{"compound": "La2SiTe", "space_group": "P63/mmc", "method": "r2SCAN+rVV10", "La 5d projected DOS at the Fermi level (states/eV per La atom)": 0.068, "La 4f projected DOS at the Fermi level (states/eV per La atom)": 0.012, "Si 3p projected DOS at the Fermi level (states/eV per Si atom)": 0.084, "Te 5s projected DOS at the Fermi level (states/eV per Te atom)": 0.00, "Te 5p projected DOS at the Fermi level (states/eV per Te atom)": 0.030}